SnSr5Se6 in C2/m by r²SCAN+rVV10 => shear modulus μ 29.4 GPa, Young's modulus 73.2 GPa, Poisson ratio (ν) 0.25, calculated density 4.76 g/cm3, bulk modulus B 47.9 GPa, A_U 1.0
Sn2GaBa in P2_1/m by DFT (r2SCAN) => 5p-projected electron count per Ba site in the occupied bands 6.0, centroid of the occupied Ba 5p PDOS (E_F = 0) -14.38 eV, 4s-projected electron count per Ga site in the occupied bands 1.2, centroid of the occupied Ga 4s PDOS (E_F = 0) -6.82 eV, 4p-projected electron count per Ga site in the occupied bands 2.3, centroid of the occupied Ga 4p PDOS (E_F = 0) -3.70 eV
RuCr5Ta6 in Immm by DFT (r2SCAN) => magnitude of the spin contribution to the tantalum magnetic moment in the presence of SOC 0.20 Bohr magnetons, total spin moment (SOC included) 3.18 μB per formula unit
Pd12WMg3 in P4/mmm by DFT (r2SCAN) => bare Drude plasma energy 3.32 eV, minimum unscreened plasma energy over polarizations 2.49 eV, plasmonic figure of merit −ε′/ε″ at 633 nm 0.37, opaque-surface solar absorptance α_sol 35 %, fraction of daylight transmitted by a 10-nm-thick film 21 %, bandwidth of hyperbolic dispersion 0.00 eV
InCuTeS in Cc by r²SCAN+rVV10 => magnitude of the In quadrupole coupling constant 23.4 MHz, frequency of the uppermost In NQR line 3.87 MHz, zz component of the Te electric-field-gradient tensor in its principal axis system -27.3 ×10²¹ V/m², EFG asymmetry parameter η at the Te site 0.34, zz component of the S electric-field-gradient tensor in its principal axis system -5.58 ×10²¹ V/m², EFG asymmetry parameter η at the S site 0.94
AgPtRh2Ba6 in R3 by DFT (r2SCAN) => mean net atomic charge of Ba from Bader analysis 1.05 e, mean net atomic charge of Rh from Bader analysis -1.73 e, mean net atomic charge of Pt from Bader analysis -1.65 e, mean net atomic charge of Ag from Bader analysis -1.17 e
In2Mg3La in Immm by DFT (r2SCAN) => bandwidth of hyperbolic dispersion 0.00 eV, average imaginary part of the interband relative permittivity (800–2500 nm) 37
SrRhCu2 in Pmmn by DFT (r2SCAN) => zz component of the Cu electric-field-gradient tensor in its principal axis system 4.44 ×10²¹ V/m², EFG asymmetry parameter η at the Cu site 0.16, magnitude of the Cu quadrupole coupling constant 23.6 MHz, frequency of the uppermost Cu NQR line 11.9 MHz
AuAg4Ba7 in Cm by DFT (r2SCAN) => barium 5d density of states at the Fermi energy per eV per barium atom 0.78, silver 4d density of states at the Fermi energy per eV per silver atom 0.017, gold 5d density of states at the Fermi energy per eV per gold atom 0.021
AlGaSc in Immm by DFT (r2SCAN) => CIELAB lightness L* 76, a* 6, CIELAB b* -3, metric chroma C*_ab 7
ZnNa2Cl2F2 in C2/m by DFT (r2SCAN) => zz component of the F electric-field-gradient tensor in its principal axis system 7.22 ×10²¹ V/m², EFG asymmetry parameter η at the F site 0.01
AlAu2Y in P6_3/mmc by DFT (r2SCAN) => shortest Au–Al distance 2.71 Å, shortest Y–Au distance 3.01 Å
ordered Mg0.5Zn4.5Cu in P6/mmm by DFT (r2SCAN) => imaginary dielectric function ε_2 (interband only) at 3 eV 12, imaginary dielectric function ε_2 (interband only) at 5 eV 3.0
Ni5ZrSi in P4/mmm by DFT (r2SCAN) => bare Drude plasma energy 2.74 eV, minimum unscreened plasma energy over polarizations 2.55 eV, energy of the lowest-lying plasmon 16.71 eV, plasmonic figure of merit −ε′/ε″ at 633 nm 0.04, opaque-surface solar absorptance α_sol 40 %, fraction of daylight transmitted by a 10-nm-thick film 14 %
Cu3Ba in Pmmn by DFT (r2SCAN) => volume-normalized absorption cross section of a small nanosphere in water (400–700 nm) 26 μm²/μm³, volume-normalized absorption cross section of a small nanosphere in water (700–1350 nm) 5.0 μm²/μm³
PdCuCaF6 in P4_2nm by DFT (r2SCAN) => dE_g/dP -5.0 meV/GPa, calculated volume deformation potential of the band gap a_V 0.48 eV, calculated direct band gap deformation potential ∂E_g,dir/∂ln V 0.19 eV, logarithmic volume derivative of the magnetic moment 0.10, bulk modulus B 96.3 GPa
K3Sc2AlSe6 in C2/m by r²SCAN+rVV10 => shortest Al–Se distance 2.61 Å, shortest Sc–Se distance 2.73 Å, shortest K–Se distance 3.20 Å
HgGdKS3 in Cmcm by hybrid DFT (HSE06) => calculated direct gap E_g^dir 2.81 eV, calculated band gap including spin-orbit coupling 2.79 eV
Hf2IrZn in P4/mmm by DFT (r2SCAN) => average QTAIM atomic volume of Hf 14.1 Å^3, average QTAIM atomic volume of Ir 23.6 Å^3, average QTAIM atomic volume of Zn 18.4 Å^3
Ca2N2At in C2/c by DFT (r2SCAN) => 2p-projected electron count per N site in the occupied bands 4.0, barycentre of the filled part of the N 2p band referenced to the valence band edge E_v -4.72 eV, 6p-projected electron count per At site in the occupied bands 5.6, barycentre of the filled part of the At 6p band referenced to the valence band edge E_v -4.01 eV
ordered PrOBr0.5Cl0.5 in P4mm by DFT (r2SCAN) => ab-plane effective electron mass 0.44 m0, effective mass of electrons along the crystallographic c axis 0.80 m0
Sn2PtRh in Pmc2_1 by DFT (r2SCAN) => Re(ε) at 633 nm 0.18, imaginary part of the dielectric constant at a wavelength of 633 nm 19
PdSeO3 in Pnma by DFT (r2SCAN) => shortest Se–O distance 1.68 Å, shortest Pd–O distance 2.00 Å
vacancy-ordered double perovskite MoRb2Br6 by hybrid DFT (HSE06) => calculated direct gap E_g^dir 1.44 eV